Simulation summary

Compound  Space group  Functional  Weighted surface energy ⟨γ⟩ from the Wulff construction (slabs optimised with an ML potential, not with DFT) [J m⁻²]  Fractional contribution of the dominant facet family to the Wulff surface area, using MLFF-relaxed rather than DFT-relaxed slabs [%]  Flatness of the equilibrium crystal shape from slabs relaxed with a machine-learning potential rather than DFT  Elongation of the equilibrium crystal shape from slabs relaxed with a machine-learned potential rather than DFT  Equilibrium morphology sphericity (slabs optimised by ML potential, not by DFT)
SrAlSi  P63/mmc  a learned potential, on slabs that it relaxed and DFT didn't  0.81  91  1.09  1  0.91